First-principles data

| Compound | Case | Theory | Bader net atomic charge of the reacting S at the saddle point [e] |
|---|---|---|---|
| bare Mo(110) surface | reaction C8H17S* + H2 → OctSH + H* at a full inhibitor layer of 1-octanethiol (bound by OctSH → C8H17S* + ½ H2; 5.9 per nm²), lateral cell area: 1.54 nm² | r2SCAN+rVV10 | -0.47 |
| bare Cu(111) surface | reaction C8H17S* + H2 → OctSH + H* at a full inhibitor layer of 1-octanethiol (bound by OctSH → C8H17S* + ½ H2; 6.1 per nm²), lateral cell area: 1.48 nm² | r2SCAN+rVV10 | -0.33 |